Calculated properties

Task: estimate the PBE0-D3(BJ) on a saddle from the learned potential OrbMol-v2 result for the gas-phase ligand exchange Mo(CH2CHCH2)Cp(CO)2 + Al(CH3)3 → Mo(CH3)Cp(CO)2 + Al(CH2CHCH2)(CH3)2 (remark: not checked against measurements; DFT didn't confirm this saddle).
Answer: TS electronic energy relative to the isolated reactants (singlet surface, step 1 of 2) 124.0 kJ mol⁻¹

Task: estimate the BEEF-vdW on rescaled rev-vdW-DF2 geometries result for out-diffusion of carbon at the Al-terminated (001) surface of θ-CuAl2 (1.4 C nm⁻², initial state: lowest-energy site 2.15–5 Å deep, final state: lowest-energy site ≤ 2.15 Å deep) (remark: not checked against measurements).
Answer: overall activation energy (no ZPE) 0.53 eV

Task: estimate the r2SCAN result for a Ga atom (bonded to 4 O at 1.80 to 1.90 Å) (the lower in coupling of 2 such) in Ga2O3 in the amorphous phase (defect-free, melt-quenched sample 8) (remark: such values missed their lab check; a learned potential made the glass; the sign means little, as η is near 1).
Answer: C_Q (e²qQ/h) of ⁷¹Ga 18.4 MHz and ηQ 0.94

Task: estimate the r2SCAN result for the polar Pca2₁ phase of ZrO2 with 6.25 cat.% Ba and compensating vacancies on 3.12% of O sites (epitaxially strained to the (001) plane of the polar phase at 0% biaxial strain, in its own lowest-energy orientation, single Zr30Ba2O62 SQS) (remark: not checked against measurements).
Answer: energy above the polar Pca2_1 film 0.0 meV per formula unit

Q: What does r2SCAN give for Ir substituting for Ta in orthorhombic SrBi2Ta2O9 (Cmc21) (remark: the spin is unsure)?
A: The no. of unpaired e⁻ (charge +4) is 0.0, the no. of unpaired e⁻ (charge +3) is 1, the no. of unpaired e⁻ (charge +2) is 2, the no. of unpaired e⁻ (charge +1) is 3, the no. of unpaired e⁻ (charge 0) is 2 and the no. of unpaired e⁻ (charge -1) is 1.

Task: estimate the HSE06 result for O interstitial in the interfacial region of Al2O3 on Ga-terminated (001) GaAs (0.7 Å into the GaAs from interface 2, the lower cation-terminated (001) face of GaAs against Al2O3, bonded to 4 Al at charge 0, bonded to 2 Al at charge -2) (remark: one site in one model; the defect moves or rebonds away from this site; its depth differs with its charge; this method missed its lab check).
Answer: Et − Ev (0/-2), GaAs 0.80 eV, CTL (0/-2) depth below the GaAs CBM 0.44 eV, Fermi level above the amorphous Al2O3 VBM at which charge states 0 and -2 have equal formation energy 3.56 eV and EC − Et (0/-2, a-Al2O3) 1.88 eV

Task: estimate the ωB97X-D3(BJ) result for the gas-phase abstraction Mo(PhMe)2 + H → Mo(cyclo[C(CH2)CHCHCHCHCH])(PhMe) + H2.
Answer: R_C–H (reacting bond in reactant 1) 1.10 angstrom, MBO of the reacting C–H bond in reactant 1 0.96, q_Hirshfeld(Mo) in the first reactant 0.24 e and Hirshfeld (stockholder) charge on the carbon atom at the site of reaction in the first reactant -0.11 e

Task: estimate the RPBE//r2SCAN+rVV10 result for the ligand transfer F* + SiH2Cl2 → Cl* + SiH2FCl, which hands Cl to a top Al atom (originally bonded to 3 O and 3 F) on fluorinated α-Al2O3(0001), with 15.3 F per nm² (1.37 nm² cell) (remark: not checked against measurements).
Answer: adsorption energy E_ads prior to reaction, with negative values for exothermic adsorption 0.15 eV and ΔE (separated reactants → separated products, most stable surface structure found) 0.92 eV